Simulation summary

Within HSE06, the Lu-Ti pair (Lu_Hf–Ti_Hf) in baddeleyite-type hafnium(IV) oxide (charge +2, spin 3/2, about C1 symmetry, nucleus: O with 3 Hf at 2.03 to 2.19 Å, 4.03 Å from the atom with the most spin) is found to have an isotropic hyperfine parameter a for ¹⁷O of -5.15 MHz, a ¹⁷O dipolar hyperfine coupling T (A∥ = a_iso + 2T) of -4.49 MHz, a nuclear quadrupole coupling constant of ¹⁷O of -1.54 MHz, a quadrupolar asymmetry parameter ηQ of 0.46, an integrated spin magnetization in the atom's Voronoi volume of 0.086 electrons and a Ns↑ − Ns↓ in the atom's PAW sphere of 0.003 electrons. an extra Mo atom in amorphous Hf2Si2O5N2 (charge +2, mean over cells) was studied in r2SCAN (remark: a learned potential made the glass), where its atoms-in-molecules charge of Mo in the pre-migration state equals 1.51 e, its total magnetization at the starting point of the migration path equals 3 μ_B, its NN distance of Mo (initial state, IS, of the migration path) equals 2.10 Å and its lattice strain energy of the amorphous network before the migration jump equals 2.94 eV. Within RPBE, MgAl2O4 (magnesium aluminium oxide) (Fd-3m) (spinel structure, uniaxial tension along [100], other stresses relaxed) (remark: past the first instability in r2SCAN) is found to have a true stress σ at a tensile strain of 17.5% of 19.0 GPa, a true stress σ at a tensile strain of 20% of 19.4 GPa, a true stress σ at a tensile strain of 22.5% of 19.3 GPa and a true stress σ at a tensile strain of 25% of 18.9 GPa. Within r²SCAN + harmonic transition-state theory, B migration by the interstitial mechanism in VC (Fm-3m) (remark: not checked against measurements; run without spin, though r2SCAN would give the crystal moments; most of the impurity would be trapped at vacancies, so a measured diffusivity would be lower) is found to have a base-10 logarithm of the diffusivity D (m²/s) at 100 °C of -36.8, a base-10 logarithm of the diffusivity D (m²/s) at 400 °C of -23.2, a base-10 logarithm of the diffusivity D (m²/s) at 800 °C of -16.9, an activation energy for diffusion from the Arrhenius slope at 400 °C of 2.25 eV and a log₁₀[D₀/(m² s⁻¹)] at 400 °C of -6.4. H at an interstitial site in amorphous In-Sn oxide (In:Sn = 5:1 at. ratio) (structure 4, 155 atoms per cell) was studied in r²SCAN + transition-state theory (remark: a learned potential made the glass; the activation energy is too high, to judge by measurements on In-Ga-Zn oxides), where its Ea from an Arrhenius fit of the defect diffusivity over 100–400 °C, charge state +1 equals 1.47 eV and its log10 of the frequency factor D0 for diffusion in cm²/s, charge +1, 100–400 °C equals -1.4. Within CCSD(T)//ωB97X-D3(BJ), the gas-phase ion-pair formation e⁻ + VCl3(NHMe) → VCl2(NHMe)⁺ + Cl⁻ + e⁻ (remark: not checked against measurements; some of this molecule's thresholds have a large triples correction; spin-contaminated) is found to have a thermochemical onset at 0 K of 8.21 eV. the reaction Al(iPr-amd)I* → AlI* + iPr-amd* on Al-terminated Ni2Al3(10-11) (iPr-amd: N,N'-diisopropylacetamidinate) was studied in RPBE//rev-vdW-DF2 (remark: this method puts whole depositions too far uphill), where its surface reaction energy ΔE, each adsorbate in its own cell equals -0.98 eV. The Ge-O pair (Ge_Si–O_C) in 4H-carborundum (P63mc) (4H polytype, charge +1, spin 1/2, on the hexagonal site of C and the quasi-cubic site of Si, about Cs symmetry, nucleus: Si with 4 C at 1.87 to 1.89 Å, 3.09 Å from the atom with the most spin, mean of 2 alike) was studied in DD-PBE0 on HSE06 geometries (remark: the isotropic part lacks core polarization), where its ²⁹Si isotropic hf coupling (Axx + Ayy + Azz)/3 equals -19.1 MHz and its axial spin-dipolar term b of the ²⁹Si A-tensor (A∥ = a_iso + 2b) equals -0.95 MHz. F on O's site next to Ga on Mg's site in MgO (Fm-3m) (charge +1, spin 1/2, about C4v symmetry, nucleus: Ga with 5 O at 1.94 to 2.15 Å, part of the defect and with the most spin) was studied in r²SCAN on HSE06 geometries (remark: this charge is never the stable one; the isotropic part lacks core polarization; in a test radical the isotropic part was over 25% off the all-electron value), where its isotropic hyperfine parameter a(⁶⁹Ga) equals 6282 MHz and its axial hyperfine coupling constant b of ⁶⁹Ga (with A∥ = a + 2b) equals 47.1 MHz. An O atom (bonded to 1 In and 3 Ga; 3.72 Å from the defect) at interstitial H (charge -1; as a hydroxyl; nearest metals Ga at 2.5 Å, Ga at 2.5 Å, Ga at 2.7 Å, Ga at 2.9 Å and Zn at 2.9 Å) in amorphous InGaZnO_x (In/Ga/Zn molar ratio 1/4/1) was studied in r2SCAN (remark: not checked against measurements; a learned potential made the glass; metals trap two of the electrons, and in HSE06 such forms are almost never as stable as charge +1; includes a lasting rearrangement of the glass; without the cell's charged background, about 0.2 eV higher per unit of positive charge; with the core hole its sign may differ), where its initial-state chemical shift of the O 1s binding energy from its mean in the defect-free film equals -0.13 eV and its change in the atom's initial-state O 1s binding energy on introducing the defect equals 0.10 eV. Within r²SCAN+rVV10 with HSE06 band edges, Ti on Bi's site in BiSbTe3 (P2/m) (an ordered alloy) (remark: an unsure finite-size correction; spin-orbit coupling matters here, and is left out; less sure for a partly filled d or f shell; this method missed its lab check) is found to have a transition level ε(+/0) measured from the VBM of 0.36 eV and a donor ionization energy (+/0) of 0.25 eV. Within HSE06, interstitial O in amorphous In2O3 (at a site where it rests at charge 0 as a peroxide ion, with O bonded to In at 2.17 Å, In at 2.46 Å, In at 2.46 Å, and O bonded to In at 2.12 Å, In at 2.22 Å) (remark: a learned potential made the glass; not checked against measurements, and a related check on crystals missed; the RPA puts such levels lower in energy; one site in one model; may include the glass's own relaxation; includes a lasting rearrangement of the glass) is found to have a transition level ε(0/2−) measured down from the CBM of 0.71 eV. The N-Ta pair (N_O–Ta_Hf) in HfZrO4 (hafnium zirconate) (Pc) (polar orthorhombic phase, Hf and Zr in alternate (001) planes, charge +1, spin 1/2, on the O site with 2 Hf and 1 Zr at a mean 2.11 Å, about C1 symmetry, nucleus: Zr with 6 O at 2.03 to 2.26 Å and 1 N at 2.28 Å, 2.28 Å from the atom with the most spin) was studied in DD-PBE0 on HSE06 geometries (remark: hardly checked against measurements for such a metal; this charge is never the stable one; the isotropic part is numerically unsure by about 3 MHz; the isotropic part lacks core polarization), where its ⁹¹Zr isotropic hyperfine coupling constant equals 8.66 MHz. Within HSE06, Al on Ga's site next to Fe on Ga's site in beta-Ga2O3 (C2/m) (charge 0, spin 5/2, on the Ga site with 6 O at a mean 2.00 Å and the Ga site with 6 O at a mean 2.00 Å, about C1 symmetry, nucleus: Al with 6 O at 1.89 to 2.00 Å, part of the defect, 3.03 Å from the atom with the most spin) is found to have a ²⁷Al CQ of 2.33 MHz, a quadrupolar asymmetry parameter ηQ of 0.13, an integrated spin magnetization in the atom's Voronoi volume of 0.002 electrons, a Ns↑ − Ns↓ in the atom's PAW sphere of 0.001 electrons and a spin-up minus spin-down p occupation in the atom's PAW sphere of 0.001 electrons. The As-vacancy pair (As_Te–V_Te) in zinc-blende cadmium(II) telluride (minimum-energy configuration at every charge state) was studied in HSE06 (remark: not checked against measurements), where its trace of the relaxation volume tensor for q = +1, EF at the VBM equals 17.4 Å^3, its relaxation volume in charge state +1 with the Fermi level at the conduction band minimum equals 31.2 Å^3, its lowest (most negative or least positive) strain derivative of the formation energy among defect orientations, (001) biaxial tension, charge state +1, Fermi level at the valence band maximum equals -32 meV/%, its largest (most positive) strain derivative of the formation energy among defect orientations, (001) biaxial tension, charge state +1, Fermi level at the valence band maximum equals -30 meV/%, its dE_f/dε for uniaxial stress ∥ [110] (ε > 0 in tension, q = +1, EF = E_VBM, min. over orientations) equals -17 meV/% and its formation energy change per unit tensile strain under [110] uniaxial stress, highest value over orientations, q = +1, EF at the valence band maximum equals -14 meV/%. the hydroxylated monoclinic ZrO2(001) surface bearing 7.5 bridging OH/nm², after 0.9 OH/nm² were substituted by F (A = 1.07 nm² per surface cell) was studied in r²SCAN+rVV10, where its mean net atomic charge (Bader) before modification, surface Zr that gains 1 added F neighbors equals 2.67 e, its mean net atomic charge (Bader) after modification, surface Zr with 1 added F neighbours equals 2.68 e, its mean Zr–O back-bond length before modification, for back bonds that stay intact, surface Zr bonded to 1 of the added F equals 2.139 Å and its mean Zr–O back-bond length after modification, intact back bonds of surface Zr bonded to 1 added F equals 2.132 Å.